r2SCAN meta-GGA predicts that WMnMg2O6 [No. 14] has a shear modulus of 71 GPa and a Young's modulus of 183 GPa.
r²SCAN+rVV10 gives Ga2Se5 [No. 5] a shear modulus of 14 GPa and a Young's modulus of 33 GPa.
r²SCAN+rVV10 predicts that AuZn3Cd8Te12 [No. 1] has a shear modulus of 12 GPa and a Young's modulus of 33 GPa.
r2SCAN meta-GGA predicts that ZnCu2Gd3Sb4 [No. 122] has a shear modulus of 40 GPa and a Young's modulus of 102 GPa.
r2SCAN meta-GGA predicts that Rh2Sn [Pnma] has a shear modulus of 68 GPa and a Young's modulus of 183 GPa.
r²SCAN+D4 predicts that Sb2Si3O9 [P63/m] has a shear modulus of 42 GPa and a Young's modulus of 98 GPa.
r2SCAN meta-GGA predicts that La3Mg4Rh4 [Immm] has a shear modulus of 23 GPa and a Young's modulus of 62 GPa.
r2SCAN meta-GGA gives AuGe63 [No. 215] a shear modulus of 40 GPa and a Young's modulus of 100 GPa.
r²SCAN+D4 predicts that As2TeS6 [No. 12] has a shear modulus of 18 GPa and a Young's modulus of 47 GPa.
r2SCAN meta-GGA gives TaTi5C3 [No. 164] a shear modulus of 67 GPa and a Young's modulus of 175 GPa.
DFT (PBEsol) gives CaScAs [I4/mmm] a shear modulus of 38 GPa and a Young's modulus of 94 GPa.
r²SCAN+rVV10 gives SnHgCu2Te2S2 [No. 1] a shear modulus of 22 GPa and a Young's modulus of 60 GPa.
r2SCAN meta-GGA gives triclinic NbS3 a shear modulus of 21 GPa and a Young's modulus of 51 GPa.
r2SCAN meta-GGA predicts that HgCuSe2 [No. 122] has a shear modulus of 13 GPa and a Young's modulus of 36 GPa.
r²SCAN+rVV10 gives beta-GaS [P63/mmc] a shear modulus of 23 GPa and a Young's modulus of 56 GPa.
r²SCAN+U predicts that NaNiSO4F [No. 15] has a shear modulus of 35 GPa and a Young's modulus of 92 GPa.